| formula | system | method | remark | result |
|---|---|---|---|---|
| amorphous InGaZnO4 | O atom (bonded to 1 In, 1 Ga and 1 Zn; to 1 In and 2 Ga without the defect; 2.22 Å from the defect) at an O vacancy (charge +2; the missing O was bonded to 3 In and 1 Zn; nearest metals Zn at 1.7 Å, In at 2.2 Å, In at 2.3 Å, Ga at 3.1 Å and Ga at 3.3 Å) | r²SCAN | such values missed their lab check; a learned potential made the glass; includes a lasting rearrangement of the glass | NQCC C_Q for ¹⁷O -4.44 MHz; quadrupole asymmetry parameter η 0.59 |
| amorphous In-Ga oxide (In:Ga = 3:1) | O atom (bonded to 3 In; 3.09 Å from the defect) at an O vacancy holding one H (charge +1; as H on metal; the missing O was bonded to 1 In and 2 Ga; nearest metals Ga at 1.7 Å, In at 2.2 Å, Ga at 2.4 Å, Ga at 2.7 Å and Ga at 3.5 Å) | HSE06 on r²SCAN geometries | such values missed their lab check; a learned potential made the glass | NQCC C_Q for ¹⁷O 6.63 MHz |
| a-InGaO (In:Ga = 1:5) | O atom (bonded to 3 Ga; 2.43 Å from the defect) at an O vacancy holding one H (charge -1; as H on metal; the missing O was bonded to 3 Ga; nearest metals Ga at 1.6 Å, In at 1.8 Å, Ga at 2.1 Å, Ga at 3.1 Å and Ga at 3.4 Å) | r²SCAN | such values missed their lab check; a learned potential made the glass; metals trap two of the electrons, and in HSE06 such forms are almost never as stable as charge +1 | NQCC C_Q for ¹⁷O 6.44 MHz; quadrupole asymmetry parameter η 0.18 |
| a-In–Ga–Zn–O with cation ratio In:Ga:Zn = 2:1:1 | O atom (bonded to 3 In and 1 Zn; to 2 In and 1 Zn without the defect; 2.52 Å from the defect) at an O vacancy holding one H (charge -1; as H on metal; the missing O was bonded to 3 In and 1 Zn; nearest metals In at 2.0 Å, In at 2.1 Å, Zn at 2.3 Å, In at 2.5 Å and Zn at 3.3 Å) | r²SCAN | such values missed their lab check; a learned potential made the glass; it may ionize in a larger cell; metals trap two of the electrons, and in HSE06 such forms are almost never as stable as charge +1; includes a lasting rearrangement of the glass | NQCC C_Q for ¹⁷O -2.11 MHz; quadrupole asymmetry parameter η 0.37 |
| Ga2O3 in the amorphous phase | O atom (bonded to 4 Ga; to 3 Ga without the defect; 3.91 Å from the defect) at an O vacancy holding one H (charge +1; as H on metal; the missing O was bonded to 3 Ga; nearest metals Ga at 1.7 Å, Ga at 2.0 Å, Ga at 2.0 Å, Ga at 2.9 Å and Ga at 3.1 Å) | r²SCAN | such values missed their lab check; a learned potential made the glass | NQCC C_Q for ¹⁷O -3.23 MHz; quadrupole asymmetry parameter η 0.56 |
| a-InZnO (In:Zn = 1:1) | O atom (bonded to 2 In and 2 Zn; 2.78 Å from the defect) at an O vacancy (charge 0; the missing O was bonded to 1 In and 3 Zn; nearest metals Zn at 1.4 Å, Zn at 1.8 Å, Zn at 1.9 Å, In at 2.3 Å and Zn at 3.0 Å) | HSE06 on r²SCAN geometries | such values missed their lab check; a learned potential made the glass | NQCC C_Q for ¹⁷O 2.41 MHz |
| In2O3 in the amorphous phase | O atom (bonded to 4 In at 2.07 to 2.26 Å), undefected host, quenched structure no. 4 | HSE06 on r²SCAN geometries | such values missed their lab check; a learned potential made the glass | NQCC C_Q for ¹⁷O -1.95 MHz |
| a-In–Ga–Zn–O with cation ratio In:Ga:Zn = 2:2:1 | O atom (bonded to 1 In, 1 Ga and 1 Zn; 2.23 Å from the defect) at interstitial H (charge +1; as a hydroxyl; nearest metals Ga at 2.4 Å, In at 2.6 Å, In at 2.7 Å, In at 3.0 Å and Ga at 3.3 Å) | LAK on r²SCAN geometries | such values missed their lab check; a learned potential made the glass; includes a lasting rearrangement of the glass | NQCC C_Q for ¹⁷O 3.74 MHz |